First-principles data

[DFT (LDA)] ScPd, (110) film, about 9 Å thick, with Y for the outermost Sc: density of states within about 0.2 eV of the Fermi energy = 0.808 states/eV per atom
[rVV10] MgSnGe2O6 (space group R3), sheet, 2 layers (remark: doubtful): ionization energy = 5.50 eV
[DFT-HSE06] TiAl3-type Pd3In (space group I4/mmm, tetragonal), vanadium-for-In substitution, 1 in 8: density of states within about 0.4 eV of the Fermi energy = 0.333 states/eV per atom, spin polarization near E_F = 6.27 %, largest atomic spin magnetic moment = 2.344 μ_B
[HISS] YNi4ZnSn2(11-20) slab (space group R-3m, rhombohedral), 10.5 Å film: density of states within about 0.2 eV of the Fermi energy = 0.358 states/eV per atom
[DFT-r2SCAN] Zr3Zn2O (space group P4_132, cubic): cell volume per atom = 16.1 Å³/atom
[PBEsol+DMFT] FeF2, thin (001)-oriented layer, about 10 Å thick, with H for the outermost F: maximum long-time d-shell magnetic moment in the paramagnetic phase = 3.912 μ_B, largest instantaneous d-shell moment m_inst = 3.928 μ_B
[DFT-HSE06] YNi2Al3 (space group P6/mmm, hexagonal), Ga(Al) (site 1 of 2), 1 in 18: density of states within about 0.4 eV of the Fermi energy = 0.349 states/eV per atom
[DFT-HSE06] ordered Sr0.75Ca0.25Ag (space group P4/mmm, tetragonal), In(Ag), 1 in 16: density of states within about 0.4 eV of the Fermi energy = 0.603 states/eV per atom
[DFT-r2SCAN] WPt9In2 (space group P4/mmm, tetragonal), Zn(Pt) (site 1 of 4), 2.78% Zn: density of states within about 0.4 eV of the Fermi energy = 0.458 states/eV per atom
[DFT-r2SCAN] ZnAl2Se4 (space group P-42m): lattice parameter along the a axis = 5.450 Å, unit-cell parameter c = 5.639 Å
[DFT (LDA)] ordered Mg0.25Hg0.75Se (space group P-43m, cubic), I(Se), 1 in 16 (remark: doubtful: it includes the strain energy of another functional's geometry): ΔE_sub = 0.05 eV
[r²SCAN+rVV10] V5Mo3(110) slab (space group P4/mmm, tetragonal), 10.7 Å film: WF = 4.82 eV
[DFT-HSE06] Ca2Pd2Cu, thin (100)-oriented layer, about 7 Å thick (on the ordered crystal's own axes), with Ba for the outermost Ca: density of states within about 0.2 eV of the Fermi energy = 0.310 states/eV per atom
[DFT (LDA)] Ca3As2P (space group P-62m, hexagonal): computed E_gap (HOMO-LUMO) = 0.000 eV
[r²SCAN+SOC] LaPt4CuGa2 (space group R-3m, rhombohedral): density of states within about 0.2 eV of the Fermi energy = 0.395 states/eV per atom
[DFT-r2SCAN] Mg5AgSn4 (space group P4/mmm, tetragonal): lattice parameter along the a axis = 3.357 Å, unit-cell parameter c = 19.90 Å, ρ_calc = 5.213 g/cc, avg. NN distance r_NN = 3.070 Å, shortest interatomic contact = 2.865 Å